First-principles data

Crystal  System  Functional  Remark  Segregation energy from the fifth atomic layer to the top atomic layer (a threefold site) (negative if favourable) [eV]  Segregation energy from the fifth atomic layer to the third atomic layer (negative if favourable) [eV]
H-covered GaN(000-1)  neutral S atom on N's site, H on three top atoms in four, 1.05 nm² cell  rev-vdW-DF2//r²SCAN+rVV10  r2SCAN+rVV10 missed its lab check; its electronic state is in doubt; the polar slab has an unscreened field  -1.66  -0.24